First-principles data

transition-state theory on HSE06-D3(BJ)//r2SCAN+rVV10 with a CCSD(T) cluster correction gives the etch step (*N)SiCl3 + HCl(g) + H2O(g) → *NH + H2O(g) + SiCl4(g) (HCl breaking the last Si-N back bond, with H2O as the proton's relay; once the site has reacted with 2 HCl) on β-Si₃N₄(0001) with Cl and NH coverages of 6.0 and 6.0 nm⁻² (periodic slab with a lateral area of 1.50 nm²) (remark: r2SCAN+rVV10 missed its lab check on barriers; includes the strain of a crowded layer) a log10(k/s⁻¹) for barrier crossing from the adsorbed state at 25 °C of -18.4, a log10(k/s⁻¹) for barrier crossing from the adsorbed state at 250 °C of -6.0 and a log10(k/s⁻¹) for barrier crossing from the adsorbed state at 600 °C of 0.6.
transition-state theory on RPBE//r2SCAN+rVV10 predicts that the etch step (*Ge)(*GeH)GeCl2 → the surface without it + GeCl2(g) (GeCl2 leaving; once the site has reacted with 1 HCl) on Ge(110), with one H on each top Ge atom (1.36 nm² cell) (remark: r2SCAN+rVV10 missed its lab check on barriers) has a log10 of the barrier-crossing rate constant in s⁻¹ at 25 °C of 5.9, a log10 of the barrier-crossing rate constant in s⁻¹ at 250 °C of 9.5 and a log10 of the barrier-crossing rate constant in s⁻¹ at 600 °C of 11.4.